| compound | system | theory | remark | result |
|---|---|---|---|---|
| surface reaction Al(C2H5)Cl_ads → AlCl_ads + C2H5_ads on NiAl(100), Al termination | - | RPBE//rev-vdW-DF2 | this method puts whole depositions too far uphill | ΔE_rxn (species adsorbed separately) -0.60 eV |
| the reaction W(CH3)* → W* + CH3* on Si-terminated tetragonal WSi2(112) precovered with 14.5 Si per nm² | 1.24 nm² cell | rev-vdW-DF2 | this method puts whole depositions too far uphill; the surface itself rearranges; an adsorbed state may be short-lived; the search may have missed a lower arrangement of the layer | ΔE_rxn (species adsorbed separately) -1.06 eV |
| Au(111) with 0.9 F per nm² on its terrace | etch step *AuF + *F → AuF2(g) (the Au is an adatom, and takes F from the terrace), 1.16 nm² cell | rev-vdW-DF2//r²SCAN+rVV10 | not checked against measurements | energy change of the surface reaction up to the adsorbed products, without desorption -0.46 eV |
| OSG (SiCOH) with one methyl group per three Si atoms (modeled as Si30C10O55H30) | reaction Si-CH3 + HBr → Si-Br + CH4 of one molecule with one Si-CH3 bond, one bond chosen for a low TS, 1.84 Å long, coordination 3 O + 1 C at the attacked Si and 3 H + 1 Si at the leaving C, angles to the bond at that C 111°, 111°, 111° | r²SCAN+rVV10 | this method missed its lab check on reaction energies; the glass is a bond-switching model | E_products − E_reactants (free molecule and empty glass as reactants, byproduct removed to the gas phase) -0.98 eV |
| surface reaction Al(CH3)2* → Al(CH3)* + CH3* on η2 CuAl(001) (Al/Cu termination, b < c < a setting) | - | optB88-vdW//rev-vdW-DF2 | this method puts whole depositions too far uphill | ΔE_rxn (species adsorbed separately) -0.29 eV |
| the reaction Ir(CH2CHCHCH2)(Cp)* + O* → Ir(Cp)* + CH2CHCH(CH2)O* on Ir(100) | - | optB88-vdW//rev-vdW-DF2 | this method puts whole depositions too far uphill | ΔE_rxn (species adsorbed separately) -3.73 eV |
| reaction Rh(MeCp)* + O* → Rh(cyclo[C(CH2)CHCHCHCH])* + OH* on Rh(100) | - | RPBE//rev-vdW-DF2 | this method puts whole depositions too far uphill; a ligand is bound by another atom than usual; an adsorbate's ring lies on the surface, and has nearly left its metal | ΔE_rxn (species adsorbed separately) -0.55 eV |
| Pt(111) surface reaction H* + Al(CH3)* → CH4* + Al* | - | optB88-vdW//rev-vdW-DF2 | this method puts whole depositions too far uphill | ΔE_rxn (species adsorbed separately) 0.61 eV |
| the reaction CH3OH* → CH3O* + H* on Mo(321) precovered with 2.4 (Cp) per nm² | 1.67 nm² cell | rev-vdW-DF2 | not checked against measurements; the layer has a lower arrangement that the search missed | ΔE_rxn (species adsorbed separately) -1.69 eV |
| otherwise clean germanium (001)-(2×1) surface | reaction Si2H5* → SiH2* + SiH3* (decomposition of an adsorbed fragment; the group's SiH3 moves to a surface Ge atom that is bonded to its site, and its Si atom bonds to a surface Ge atom that is bonded to its site) at neighbouring atoms of two dimers in one row (Ge-Si2H5 and Ge-H), 2.56 nm² slab cell | r²SCAN+rVV10 | not checked against measurements; a state with two lone dangling bonds may have a lower, spin-polarized form | reaction energy 0.01 eV |
| clean (10-10) surface of AlN | reaction Zn(C2H5)2(g) → ZnC2H5* + C2H5* (dissociative adsorption; ZnC2H5 goes to the N atom and C2H5 to the Al atom) at two bonded surface atoms (bare Al and bare N), periodic cell with a 1.23 nm² cross section | r²SCAN+rVV10 | not checked against measurements | energy of reaction from isolated reactants to product -2.76 eV |
| cleavage of oxygen from surface-bound MoOI, with MoI and O both staying adsorbed, on Mo5Si3(110) terminated by silicon | - | optB88-vdW//rev-vdW-DF2 | this method puts whole depositions too far uphill | ΔE_rxn (species adsorbed separately) -0.08 eV |
| chlorine transfer to the surface (SiH2Cl2* → SiH2Cl* + Cl*) on Si-terminated C54-TiSi2(111) with an initial I adatom density of 5.9 nm⁻² | simulation cell of 1.36 nm² in the surface plane | optB88-vdW//rev-vdW-DF2 | not checked against measurements; the surface itself rearranges; the layer rearranges into a lower form than its reference; the layer has a lower arrangement that the search missed | ΔE_rxn (species adsorbed separately) 0.28 eV |
| formation of ring-opened SiHN(C(CH3)(NCH3))(CH3)* from cyclo[C(CH3)N(CH3)SiHN(CH3)]* on Ni(111) | - | RPBE//rev-vdW-DF2 | not checked against measurements | ΔE_rxn (species adsorbed separately) -0.56 eV |
| Si22C22O33H66 supercell representing low-k OSG (SiCOH) with one terminal methyl per Si | reaction Si-O + H2S → Si-SH + H-O of one molecule with one Si-O bond, one site picked for a low-lying TS, d(Si–O) = 1.64 Å, ∠Si–O–Si = 127°, attacked Si bound to 3 O + 1 C, leaving O to 2 Si | PBE0-D3(BJ) on r²SCAN+rVV10 geometries | the same calculation in r2SCAN+rVV10 missed its lab check on reaction energies; the glass is a bond-switching model | reaction energy ΔE referenced to the isolated molecule and the bare glass, negative if favorable 0.44 eV |
| loss of CH3CH(CH2)CH3 from adsorbed Al(CH3CH(CH2)CH3)(CH3O), giving Al(CH3O)* + CH3CH(CH2)CH3* on Al-terminated D023-ZrAl3(110) | - | r²SCAN+rVV10//rev-vdW-DF2 | this method puts whole depositions too far uphill | ΔE_rxn (species adsorbed separately) 0.77 eV |